Calculated properties

Calculations on monoclinic barium bismuth arsenide (BaBiAs) in P2_1/m with SevenNet-0 (machine-learned potential) (remark: doubtful) yield a bulk modulus B_0 of 32 GPa.

With GGA-PBEsol, we obtain for RhIn2 in Fm-3m a bulk modulus B_0 of 109 GPa.